Simulation summary

amorphous In-Ga-Zn oxide (In:Ga:Zn = 1:1:2), O atom (bonded to 3 In and 1 Zn; 2.59 Å from the defect) at interstitial H (charge -1; as H on metal; nearest metals Zn at 1.7 Å, Zn at 1.9 Å, In at 2.2 Å, Zn at 2.7 Å and Ga at 3.5 Å) by r2SCAN (remark: not checked against measurements; a learned potential made the glass; usually not the lowest form at this charge; without the cell's charged background, about 0.2 eV higher per unit of positive charge; with the core hole its sign may differ) -> initial-state ΔBE(O 1s) vs. the O mean in the defect-free film 0.48 eV, defect-induced initial-state shift in the O 1s binding energy of the same atom -0.20 eV
non-crystalline In-Zn oxide of metal composition In:Zn = 5:1, O atom (bonded to 3 In; 3.40 Å from the defect) at interstitial H (charge -1; as H on metal; nearest metals In at 1.9 Å, In at 2.0 Å, In at 2.7 Å, In at 2.9 Å and In at 3.4 Å) by r2SCAN (remark: not checked against measurements; a learned potential made the glass; usually not the lowest form at this charge; includes a lasting rearrangement of the glass; without the cell's charged background, about 0.2 eV higher per unit of positive charge; with the core hole its sign may differ) -> initial-state ΔBE(O 1s) vs. the O mean in the defect-free film -0.79 eV, defect-induced initial-state shift in the O 1s binding energy of the same atom -0.42 eV